{"compound": "amorphous Al₂O₃ bearing 7.2 fluorine atoms per square nanometer", "system": "C atom (bonded to H, N and C; one of 2 alike) of intact adsorbed pyridine, surface concentration Γ = 0.90 nm⁻²", "method": "HSE06 ΔSCF on r2SCAN+rVV10 geometries", "remark": "not checked against measurements; one small patch, and a learned potential made the glass; the surface is metastable, as it has a lower form", "core-level C 1s binding-energy shift (relative to C bonded to H, N and C in gaseous pyridine) [eV]": 1.40}
{"compound": "clean Mo(110) surface", "system": "C atom (in CH3; bonded to 3 H, and to 3 Mo of the surface) of reacted SiMe2(NMe2)2 (split into C5H15N2Si (on Mo) and CH3 (on Mo)), surface concentration Γ = 0.89 nm⁻²", "method": "RPBE ΔSCF on r2SCAN+rVV10 geometries", "remark": "not checked against measurements; other products may be lower", "C 1s core-level shift (CLS) referenced to C with 3 H and one Si as neighbors in the free SiMe2(NMe2)2 molecule, with the adsorbate-free substrate's work function added [eV]": -0.78}
{"compound": "(101) surface of α-cristobalite SiO₂ with a single-silanol density of 4.9 nm⁻²", "system": "C atom (in C2H5Cl3Ta; bonded to 2 H, C and Ta) of the adsorbed product of the step O-TaCl4* + BEt3 → O-TaEtCl3* + BEt2Cl (earlier: TaCl5 binds at O-H and loses Cl as HCl), surface concentration Γ = 0.61 nm⁻²", "method": "r2SCAN ΔSCF on r2SCAN+rVV10 geometries", "remark": "not checked against measurements; the product may have lower forms", "core-level C 1s binding-energy shift (relative to C bonded to 3 H and C in gaseous BEt3) [eV]": -0.60, "initial-state part of the C 1s shift (relative to C bonded to 3 H and C in gaseous BEt3) [eV]": 0.90, "final-state (screening) part of the C 1s shift (relative to C bonded to 3 H and C in gaseous BEt3) [eV]": -1.50}
{"compound": "OH- and H-passivated Si(100)-2×1 (one of each per dimer, OH lining one side of the row and H the other)", "system": "C atom (in C5H9N2, which has no bond to the surface; bonded to H and 2 N) of reacted 1,3-dimethylimidazol-2-ylidene (turned into C5H9N2 (with H from the slab, with no bond to the surface)), surface concentration Γ = 0.85 nm⁻²", "method": "PBEsol ΔSCF on r2SCAN+rVV10 geometries", "remark": "not checked against measurements; other products may be lower; less sure, as electrons probably drifted into a level that the hole pulls down", "core-level C 1s binding-energy shift (relative to C bonded to 2 N in gaseous IMe) [eV]": 1.68}
{"compound": "clean Rh(111) surface", "system": "C atom (in C6H14NSi; bonded to 3 H and C; one of 4 alike) of reacted SiH3(NiPr2) (split into C6H14NSi (on Rh) and 3 × H (on Rh)), surface concentration Γ = 1.01 nm⁻²", "method": "RPBE ΔSCF on r2SCAN+rVV10 geometries", "remark": "not checked against measurements; other products may be lower; the hole is probably overscreened in this small cell; a charge-transfer final state, so the main line may lie higher", "C 1s core-electron binding energy shift (ΔCEBE) from C attached to 3 H and another C in an isolated SiH₃(NiPr₂) molecule, with the adsorbate-free slab's work function added [eV]": -0.53}
{"compound": "hydroxylated m-HfO₂(1̄11) with terminal and bridging OH coverages of 2.3 and 2.3 nm⁻²", "system": "C atom (in C2F3O2; bonded to 2 O and C) of reacted CF3COOH (split into C2F3O2 (on Hf) and H (on O)), surface concentration Γ = 0.76 nm⁻²", "method": "PBEsol ΔSCF on r2SCAN+rVV10 geometries", "remark": "not checked against measurements; other products may be lower; less sure, as electrons probably drifted into a level that the hole pulls down", "C 1s core-level shift (CLS) from the line of C with bonds to 2 O and to C in gas-phase CF₃COOH [eV]": -2.19}
{"compound": "pristine am-InGaZnO₄ surface", "system": "C atom (bonded to H, 2 C and Pt; one of 3 alike) of intact adsorbed Pt(MeCp)Me3, surface concentration Γ = 0.86 nm⁻²", "method": "PBEsol ΔSCF on r2SCAN+rVV10 geometries", "remark": "not checked against measurements; one small patch, and a learned potential made the glass", "core-level C 1s binding-energy shift (relative to C bonded to H, 2 C and Pt in gaseous Pt(MeCp)Me3, 1.42, 1.43 and 2.33 Å from its heavy neighbours) [eV]": 0.61}
{"compound": "adsorbate-free CoSi₂(111) cut to expose an intact Si-Co-Si sandwich layer", "system": "C atom (bonded to O and Mo, and to Co of the surface) of intact adsorbed Mo(CO)6, surface concentration Γ = 0.91 nm⁻²", "method": "PBEsol ΔSCF on r2SCAN+rVV10 geometries", "remark": "not checked against measurements; at best metastable, as a reacted form is lower", "chemical shift ΔEb of the C 1s photoelectron line after adding the work function of the surface without adsorbates, taking C attached to O and Mo in gas-phase Mo hexacarbonyl as zero [eV]": -2.91}